{"compound": "short-circuited SrRuO3/BaTiO3/SrRuO3 (001) capacitor with a tetragonal P4mm film and RuO2-terminated electrodes", "system": "17 cation planes thick, ending in BaO, cubic perovskite SrRuO3 strained to fit the film, abrupt single-domain model, with Pb in place of all the outermost cations at its top interface, polarized toward the top interface", "method": "r2SCAN+rVV10", "remark": "not checked against measurements; sensitive to spin", "electric field across the film thickness (negative when opposing the polarisation) [MV/cm]": -2.3}
{"compound": "beta-Si3N4", "space_group": "P63/m", "system": "As on Si's site, net spin 0 μB at charge +1 and 1 μB at charge 0", "method": "r²SCAN", "remark": "one charge is never the lowest (negative U); such barriers missed their lab check, and real ones can be far lower", "electron capture barrier E_b (classical, CCD, initial charge state q = +1) [eV]": 0.23, "Marcus-theory energy barrier to electron capture, initial charge +1 [eV]": 0.07, "classical hole capture barrier at charge 0 from the configuration coordinate diagram [eV]": 0.42, "hole capture barrier from Marcus theory (initial charge state 0) [eV]": 0.36}
{"compound": "WSi2", "space_group": "I4/mmm", "system": "free-standing 0.68 nm thick (110) film, 3 atomic layers, 300 K, current along [1-10]", "method": "PBEsol on rescaled r2SCAN geometries", "remark": "not checked against measurements", "width-normalised ballistic conductance for a chemical potential shift of -0.2 eV [G₀/nm]": 8.40, "width-normalised ballistic conductance for a chemical potential shift of -0.1 eV [G₀/nm]": 8.17, "width-normalised ballistic conductance for a chemical potential shift of +0.1 eV [G₀/nm]": 5.17, "width-normalised ballistic conductance for a chemical potential shift of +0.2 eV [G₀/nm]": 4.33}
{"compound": "adsorbate-free Si(100) with buckled Si-Si dimers in a p(2×2) arrangement", "system": "O atom (in ClMoO2; bonded to Mo, and to Si of the surface) of the adsorbed product of the step MoO2Cl2 → MoO2Cl* + Cl*, at a coverage of 0.85/nm²", "method": "r2SCAN ΔSCF on r2SCAN+rVV10 geometries", "remark": "its lab check passed, but had no case like this; the product may have lower forms; less sure, as electrons probably drifted into a level that the hole pulls down", "O 1s XPS peak position on a binding-energy scale zeroed at the adsorbate-free surface's vacuum level and calibrated with one measured line [eV]": 535.85}
{"compound": "pseudomorphic Re overlayer on clean TaC(100)", "system": "3 ML thick", "method": "r2SCAN+rVV10", "surface work function [eV]": 4.27, "d_min between first-ML atoms and substrate C [Å]": 2.03, "Bader atomic charge averaged over the first layer [e]": -0.06, "magnitude of the Hirshfeld spin population N↑ − N↓ per atom in the top layer [Bohr magnetons]": 0.00, "top-layer d-band centroid relative to the Fermi energy [eV]": -0.93}
{"compound": "P63mc 4H-SiC with 0.781% substitution of C by As (3.8×10²⁰ cm⁻³)", "system": "neutral dopant in a periodic supercell, hexagonal site with 4 Si neighbors, undoped r2SCAN lattice parameters, 3m site symmetry, without SOC", "method": "r²SCAN", "remark": "not checked against measurements; another form is close in energy, and other methods may prefer it; the mass is rough, as the band is strongly mixed", "band velocity at the Fermi surface normalized to the undoped band's (corrected for the dopant array's band folding)": 0.97}
{"compound": "AlMe2Cl adsorbed on Si0.5Ge0.5(100)-(2×1), with one Cl on each dimer atom", "system": "coverage 0.82 × 10¹⁴ cm⁻², molecular state", "method": "RPBE-D3//r2SCAN+rVV10", "remark": "not checked against measurements; one random arrangement of the alloy; at best metastable, as a reacted form is lower in r2SCAN+rVV10", "ΔE_ads relative to ½ [Al(CH3)2Cl]2(g) [eV]": 0.28}
{"compound": "surface decomposition of MoI2* to MoI* + I* on the Si termination of Mo3Si(110)", "method": "rev-vdW-DF2", "length of the breaking Mo-I bond in the transition state [Å]": 3.88, "TS imaginary mode frequency with a frozen slab (absolute value) [1/cm]": 29, "q_Bader(ads) at the TS [e]": -0.29, "ZPE(TS) − ZPE(reactant state) [eV]": -0.01}
{"compound": "RuO2(ads) → RuO(ads) + O(ads) on the Ru(10-15) surface", "method": "rev-vdW-DF2", "remark": "this method missed its lab check", "activation barrier relative to the adsorbed reactant [eV]": 0.34, "E_a,app (from the gas-phase reactant) [eV]": -6.22}
{"compound": "SiH2N(C(CH3)(NCH(CH3)2))(CH(CH3)2) adsorbed on Co(0001)", "method": "optB88-vdW//rev-vdW-DF2", "remark": "the same calculation in rev-vdW-DF2 missed its lab check", "formation energy referenced to gas-phase CH4, NH3, SiH4 and H2 [eV]": 4.05}
{"compound": "surface-chlorinated monoclinic HfO2(-111) (Cl coverage: 9.2 atoms/nm²)", "system": "reaction Hf(NH3)* + NH3(g) → Hf(NH3)2* at a top Hf atom (originally bonded to 4 O and 3 Cl), 1.31 nm² surface cell", "method": "rev-vdW-DF2//r2SCAN+rVV10", "remark": "not checked against measurements; includes the strain of a crowded layer; may include a rearrangement of the surface", "ligand-uptake reaction energy [eV]": -0.80}
{"compound": "InGaZnO4", "space_group": "P2/m", "system": "Li migration by the interstitial mechanism, with its cations ordered, path: the lowest for long-range travel along one line, charge +1", "method": "GGA-PBEsol", "remark": "a rival form or path lies close; not checked against measurements", "lowest eigenvalue of the saddle-point elastic dipole tensor relative to the orientation-averaged ground state (positive for lattice expansion) [eV]": -1.4, "intermediate principal value of the saddle-point elastic dipole tensor relative to the orientation-averaged ground state (positive = expansive) [eV]": 3.7, "largest principal value of the saddle-point elastic dipole tensor relative to the orientationally averaged ground-state dipole tensor (positive for lattice expansion) [eV]": 5.3}
{"compound": "Σ33 [1-10](554) symmetrical tilt grain boundary in body-centered cubic niobium", "method": "RPBE", "remark": "not checked against measurements", "interfacial work of separation [J/m²]": 3.22}
{"compound": "gas-phase dissociation BBr3(NCMe)⁻ → BBr3⁻ + MeCN", "system": "NCMe: acetonitrile", "method": "ωB97M-V//ωB97X-D3(BJ)", "remark": "not checked against measurements", "energy of dissociation at 0 K [eV]": 1.13}
{"compound": "SiO2(101) (α-cristobalite, 4.9 Si-H/nm²)", "system": "MoOCl4 adsorbed, 1.63 nm² supercell", "method": "transition-state theory on ωB97M-V//r2SCAN+rVV10", "remark": "not checked against measurements", "k_B T² d ln k_des/dT for molecular desorption at 250 °C [eV]": 0.44, "lg(k_des/s⁻¹), molecular desorption, T = 150 °C": 11.5, "lg(k_des/s⁻¹), molecular desorption, T = 250 °C": 12.5}
{"compound": "Hf in place of one Ti atom 4.2 Å below the Al-terminated γ-TiAl(110) surface", "system": "indices of the four-atom cell", "method": "r2SCAN+rVV10 on rescaled rev-vdW-DF2 geometries", "remark": "the same calculation in rev-vdW-DF2 missed its lab check on pure metals; the slab may have a lower magnetic state", "substitution energy E_sub (Hf on the Ti site, elemental solid reference states) [eV]": 0.25}
{"compound": "the product complex of the gas-phase abstraction RuOF4 + SiH3 → RuOF3 + SiH3F", "system": "doublet", "method": "PW6B95-D3(BJ)//ωB97X-D3(BJ)", "remark": "not checked against measurements", "enthalpy change from the free reactants at 298 K [kJ/mol]": -391.8}
{"compound": "rutile TiO2 with 1 Ca for Ti and 2 F for O in 16 formula units", "system": "lowest arrangement found, stress-free, space group P1, the ideal rutile cell's axes a ≤ b, single domain at 0 K and fixed strain", "method": "GGA-PBEsol", "remark": "the same calculation in r2SCAN+rVV10 missed its lab check; the rutile cell can't hold a distortion that may lower it; undoped rutile TiO2 comes out much too soft", "directionally averaged static relative permittivity ε_r": 216, "static dielectric constant along a": 147, "ε_b(0)": 160, "static permittivity parallel to the c axis": 341}
{"compound": "bare TiN(100) vs. amorphous SiO2 (4.1 OH nm⁻²)", "system": "initial uptake of bis(tert-butylimido)bis(dimethylamido)molybdenum after the inhibitor trimethoxy(propyl)silane (100 Pa; a layer with a one-molecule gap in each cell wherever it stays), gas-phase precursor at a pressure of 10 Pa", "method": "transition-state theory on optB88-vdW//r2SCAN+rVV10 (no better than guessing on published processes)", "remark": "r2SCAN+rVV10 missed its lab check on sticking probabilities; first steps on ideal surfaces, not a film's selectivity; one patch of a glass that a learned potential made; the slab has a lower form; this approach missed its lab check on selectivity; uptake on SiO2 may be too high; uptake on TiN(100) may be too high", "decimal log of the ratio of uptake rates on TiN(100) and on SiO2 at 250 °C": 5.4, "decimal log of the ratio of uptake rates on TiN(100) and on SiO2 at 350 °C": 6.1}
{"compound": "B–O hydrolysis (cluster: B(OH)2-OB(OH)2, model for: B2O3, reagent and solvent: water)", "system": "in neat water with 3 additional explicit waters, associative route", "method": "LC-ωPBE-D3(BJ)/SMD//B3LYP-D4", "remark": "this method missed its lab check", "ΔG of the product complex vs. separated reactants (25 °C) [kJ/mol]": 2.8}
{"compound": "Si3Ge (P-4m2) with Al on 12.5% of the Ge sites (1.5×10²¹ cm⁻³)", "system": "ordered alloy, periodic array of neutral dopants, at the undoped r2SCAN lattice, no spin-orbit coupling", "method": "LAK on r2SCAN geometries", "remark": "the same calculation in HSE06 missed its lab check", "Drude effective mass for an equal density of holes in the rigid bands of the undoped host [m_0]": 0.389, "unscreened free-carrier plasma energy from rigid emptying of the undoped host's valence bands to the same hole concentration [eV]": 2.31}
{"compound": "atomic Cl on AlN(0001) with OH on 75% and H2O on 25% of the top Al atoms", "system": "surface coverage 1.00 /nm²", "method": "HSE06-D3//r2SCAN+rVV10", "remark": "not checked against measurements; the slab has an unscreened polarization field; the surface is metastable, as it has a lower form; a bond of the surface opens", "E_slab+ads − E_slab − E_ads,free [eV]": -0.70, "binding energy relative to ½ Cl2 (negative = more stable than ½ Cl2) [eV]": 0.62}
{"compound": "gas-phase dissociative electron attachment e⁻ + EtC≡CEt → CH3CHCCCH2CH3⁻ + H", "system": "parent molecule: 3-hexyne", "method": "r2SCAN-D4//ωB97X-D3(BJ)", "remark": "not checked against measurements", "thermochemical threshold at 0 K [eV]": 2.89}
{"compound": "a-In-Ga-O (cation ratio In:Ga = 3:1)", "system": "O atom (neighbours In at 2.06 Å (which has 6 O), In at 2.07 Å (6 O), In at 2.14 Å (4 O); 3.14 Å from the defect) at an O vacancy holding one H (charge 0; as H on metal; the missing O was bonded to 2 In and 1 Ga; nearest metals In at 2.0 Å, In at 2.1 Å, In at 3.4 Å, In at 3.5 Å and In at 3.7 Å)", "method": "LAK on r2SCAN geometries", "remark": "not checked against measurements; a learned potential made the glass; this form is never the stable one in HSE06", "isotropic hyperfine interaction constant of the ¹⁷O nucleus [MHz]": -61.1, "principal ¹⁷O hyperfine coupling constant of smallest magnitude [MHz]": -46.6, "intermediate-magnitude ¹⁷O A-tensor principal component [MHz]": -47.0, "principal ¹⁷O hyperfine coupling constant of largest magnitude [MHz]": -89.8}
{"compound": "bare Mo(110) surface", "system": "reaction SiMe3(OMe) → C4H11OSi* + H* (by C-H scission; SiMe3(OMe) = methoxytrimethylsilane), 1.12 nm² supercell", "method": "rev-vdW-DF2//r2SCAN+rVV10", "remark": "not checked against measurements", "final-state energy with products adsorbed, relative to reactants at infinite separation [eV]": -1.78}
{"compound": "the reaction Mo((CH3)3CN)(N(CH3)2)* → Mo((CH3)3CN)* + N(CH3)2* on Si-terminated Mo5Si3(110)", "method": "RPBE//rev-vdW-DF2", "remark": "this method puts whole depositions too far uphill; a ligand is bound by another atom than usual", "reaction energy with each species adsorbed separately [eV]": -0.32}
{"compound": "tetragonal perovskite PbTiO3", "system": "F_i center", "method": "r2SCAN with HSE06 band edges", "remark": "a lower state may be missing; a charge may not be stable; the host's gap is unsure; the carriers probably lie mostly on the host's atoms; the guest may have taken a host atom's site", "ε(+/3+) − E_v [eV]": 0.04, "E_c − ε(+/3+) [eV]": 3.02}
{"compound": "a free-standing (-111) film of 8 cation layers cut from monoclinic (P21/c) ZrO2", "system": "with 4 × (O replaced by 2 F) on each face per 44 Å² cell", "method": "r2SCAN+rVV10", "remark": "not checked against measurements", "surface stress component parallel to the 6.76 Å lattice vector (positive = tensile) [N/m]": -0.49, "surface stress perpendicular to the 6.76 Å cell edge (tensile positive) [N/m]": -1.41, "absolute shear surface stress along the 6.76 Å lattice vector [N/m]": 0.62}
{"compound": "SiI3 adspecies on the Si termination of TaSi2(10-12)", "method": "rev-vdW-DF2", "remark": "some starts fell apart, so it may be short-lived", "shortest adsorbate-to-substrate Si–Ta bond distance [Å]": 2.57, "shortest adsorbate-to-substrate I–Si bond distance [Å]": 3.08, "shortest adsorbate-to-substrate I–Ta bond distance [Å]": 3.10, "longest I-Si bond length in the adsorbate [Å]": 2.72}
{"compound": "cubic CoSi2", "space_group": "Fm-3m, cubic", "system": "fluorite structure, (111)[-1-12] shear, other stress components relaxed", "method": "r²SCAN", "min. phonon freq. (7% shear strain, small-supercell q-points, excl. Γ acoustic modes, imaginary if < 0) [THz]": 2.53, "min. phonon freq. (10.5% shear strain, small-supercell q-points, excl. Γ acoustic modes, imaginary if < 0) [THz]": 0.54}
{"compound": "the aqueous cleavage of the Si-Si bond of SiF-Si across the dimer of a nine-atom cage cut from Si(100) and capped with H (a cluster model of silicon) by OH⁻", "system": "3 further explicit waters, etchant at 1 mol/L, associative path", "method": "ωB97M-V/C-PCM//B3LYP-D4", "remark": "this method missed its lab check; the change with temperature is unreliable", "log10(k_Eyring/s⁻¹) per bond at 80 °C with 1 mol/L etchant": 5.5}
{"compound": "the gas-phase dissociative ionization e⁻ + BuPO3H2 → CH3CHCH2CH2P(O)(OH)2⁺ (rearranged) + H + 2 e⁻", "system": "parent molecule: butylphosphonic acid", "method": "B2GP-PLYP-D3(BJ)//ωB97X-D3(BJ)", "remark": "not checked against measurements", "thermochemical threshold at 0 K [eV]": 9.72}